Simulation summary

RPBE on r2SCAN geometries gives the Ga PKA in InGaAs2 (CuAu-ordered zinc blende, PKA bonded to 4 As, 144-atom supercell, 0 K, recoil ≈3° off [111], 5° from the nearest bond direction, impact parameter 0.2 Å to the As atom 2.5 Å ahead, single trajectory at E_PKA = 13.1 eV) (remark: not checked against measurements) a total formation energy of the relaxed residual defects of 3.15 eV.